DFT results

When the (11-21) surface plane of CaCu5-type lanthanum pentanickel is calculated with DFT-r2SCAN, the work function is 3.73 eV. In experiments on LaNi5 (phase not stated), the work function is 3.47 eV (1200 to 1450 K, thermionic, at maximum emission current, thermionic emission).

When the (210) surface plane of Nb3Mo3AlSn in #25 is calculated with r2SCAN+rVV10, the work function is 4.41 eV.

We ran DFT-r2SCAN on the (311) surface plane of cobalt digermanide in #64 (nonmagnetic calculation) and found that its work function is 4.69 eV.

We ran DFT-r2SCAN on the (131) surface plane of Th5Cu6 in #65 and found that its work function is 3.43 eV.

We ran DFT-r2SCAN on the (0001) surface plane of InZr4Te8 in #166 and found that its work function is 4.15 eV.

When the (21-30) surface plane of Zr5Sn3N in #193 is calculated with DFT-r2SCAN, the work function is 4.37 eV.

When the (010) surface plane of Sc3Ge2S in #71 is calculated with DFT-r2SCAN, the work function is 4.40 eV.

We ran DFT-r2SCAN on the (100) surface of BaZnSn3 in I4mm and found that its work function is 3.67 eV.

When the (221) surface plane of W2OsB2 in #58 is calculated with DFT-r2SCAN, the work function is 4.97 eV.

When the (011) surface plane of Nb5Ge4 in #62 is calculated with DFT-PBEsol, the work function is 4.50 eV.

When the (0001) surface of CdSn2As2 in R-3m is calculated with r2SCAN+rVV10, the work function is 5.24 eV.

When the (001) surface of SrCoGa4 in Pmma (no spin) is calculated with DFT-r2SCAN, the work function is 2.68 eV.

When the (001) surface plane of CaSn2Sb2 in #63 is calculated with r2SCAN+rVV10, the work function is 4.08 eV.

When the (111) surface plane of Tl5Hg2Te5 in #12 is calculated with r2SCAN+rVV10, the work function is 4.52 eV.

When the (100) surface plane of Nb3Ga2 in #127 is calculated with DFT-r2SCAN, the work function is 3.96 eV.

When the (10-11) surface of LiNb2B6 in P6/mmm is calculated with r2SCAN+rVV10, the work function is 4.40 eV.

When the (331) surface plane of C15 YRh2 is calculated with DFT-r2SCAN, the work function is 3.48 eV.

When the (107) surface of Fe2Co3 in I4/mmm is calculated with DFT-r2SCAN, the work function is 4.61 eV.

We ran DFT-r2SCAN on the (100) surface plane of Mn3CoSi in #198 and found that its work function is 4.13 eV.

We ran DFT-r2SCAN on the (017) surface plane of Pr3Cu4Si4 in #71 and found that its work function is 3.73 eV.

We ran DFT-PBEsol on the (100) surface plane of HfTi4N in #15 and found that its work function is 3.74 eV.

We ran r2SCAN+rVV10 on the (111) surface plane of HoSe2 in #129 and found that its work function is 4.74 eV.

When the (111) surface of MnAl2Si in P42/mnm (no spin) is calculated with DFT-r2SCAN, the work function is 4.40 eV.

When the (110) surface plane of FeSi-type osmium monosilicide is calculated with DFT-r2SCAN, the work function is 5.34 eV.